an extra Ru atom in amorphous Ta50N32O18, relaxed from the largest voids, mean over sites; DFT-r2SCAN (remark: not checked against measurements; a learned potential made the glass; the glass settled further at some sites); formation energy with μ_Ru = E(bulk Ru): 0.54 eV